First-principles data

| crystal | space group | functional | result |
|---|---|---|---|
| Ag1 Cs1 F6 Ge1 | P312, no. 149 | DFT-r2SCAN | hole mass (in the ab plane) 32 m_e |
| K2 O1 S3 U1 | Immm, no. 71 | r2SCAN+rVV10 | hole mass (along b) 0.51 m_e; hole mass (along c) 8.4 m_e; hole mass (along a) 14 m_e |
| Ac1 Al1 Ba1 S4 | P21/m, no. 11 | r2SCAN+rVV10 | hole mass (along b) 0.26 m_e; hole mass (at 4° from a) 3.4 m_e; hole mass (at 4° from the normal to the ab plane) 12 m_e |
| Li5 Mn3 O8 | P1, no. 1 | r2SCAN+U | hole mass (at 17° from c) 1.2 m_e; hole mass (at 20° from [110]) 3.6 m_e; hole mass (along [1−10]) 40 m_e |
| F4 Mn1 Na2 | Pbam, no. 55 | r2SCAN+U | hole mass (along c) 12 m_e |
| C10H16N2O8Pd | P1, no. 1 | r2SCAN+rVV10 | hole mass (at 9° from a) 5.8 m_e; hole mass (at 6° from b) 42 m_e |
| Ac2MoSbO8 | P-1 | r2SCAN+U | hole mass (at 4° from [1−11]) 4.1 m_e; hole mass (at 8° from [1−1−1]) 14 m_e |
| K3AgMg2Cl9 | C2/m | r2SCAN+rVV10 | hole mass (along b) 0.73 m_e |
| Y3MnAlS7 | P63 | DFT-r2SCAN | hole mass (in the ab plane) 3.0 m_e; hole mass (along c) 2.3 m_e |
| K3Ca2PaS6 | C2/m | r2SCAN+rVV10 | hole mass (at 6° from a) 2.5 m_e; hole mass (along b) 3.1 m_e; hole mass (at 6° from the normal to the ab plane) 17 m_e |
| Ge2SiAs3 | C2/m | r2SCAN+rVV10 | hole mass (at 4° from a) 0.19 m_e; hole mass (along b) 0.59 m_e; hole mass (at 4° from the normal to the ab plane) 3.9 m_e |
| Cs3 K1 O8 Os2 | P-3m1, no. 164 | DFT-r2SCAN | hole mass (in the ab plane) 18 m_e; hole mass (along c) 32 m_e |
| Sr2TeS | P4/mmm | r2SCAN+rVV10 | hole mass (in the ab plane) 0.55 m_e; hole mass (along c) 1.1 m_e |
| Ac2 Br2 Pb1 | R-3m, no. 166 | r2SCAN+rVV10 | hole mass (in the ab plane) 0.99 m_e; hole mass (along c) 11 m_e |
| B2 Ba1 S4 | Cc, no. 9 | DFT-r2SCAN | hole mass (at 2° from the normal to the ab plane) 1.9 m_e; hole mass (along b) 4.2 m_e; hole mass (at 2° from a) 5.5 m_e |
| Bi1 Na4 S8 Sc3 | R-3m, no. 166 | DFT-r2SCAN | hole mass (in the ab plane) 1.0 m_e; hole mass (along c) 8.8 m_e |
| Sr6ZnNb2O12 | C2/m | DFT-r2SCAN | hole mass (along b) 2.5 m_e; hole mass (at 21° from [10−1]) 2.8 m_e; hole mass (at 27° from [101]) 5.0 m_e |
| Cs3Sr2CaBr9 | P-3m1 | r2SCAN+rVV10 | hole mass (in the ab plane) 2.1 m_e; hole mass (along c) 2.1 m_e |
| Ag1 O8 Se2 Tl3 | P-3m1, no. 164 | DFT-r2SCAN | hole mass (in the ab plane) 9.9 m_e; hole mass (along c) 4.5 m_e |
| O6 Pu1 Te1 Tl1 | C2/m, no. 12 | DFT-r2SCAN | hole mass (at 22° from the normal to the ab plane) 1.6 m_e; hole mass (along b) 5.5 m_e |
| Ba1 Ge1 Mg1 Se4 | P21/m, no. 11 | r2SCAN+rVV10 | hole mass (along b) 0.35 m_e; hole mass (along a) 2.4 m_e; hole mass (normal to the ab plane) 44 m_e |
| Ga1 O7 Sb1 Sm2 | Imma, no. 74 | DFT-r2SCAN | hole mass (along a) 1.9 m_e; hole mass (along b) 3.2 m_e; hole mass (along c) 6.5 m_e |
| Cu1 In1 S1 Se2 Zr1 | Cmcm, no. 63 | DFT-r2SCAN | hole mass (along b) 0.18 m_e; hole mass (along c) 0.32 m_e; hole mass (along a) 0.63 m_e |
| Mn2(SO4)3 | R-3 | r2SCAN+U | hole mass (in the ab plane) 30 m_e; hole mass (along c) 19 m_e |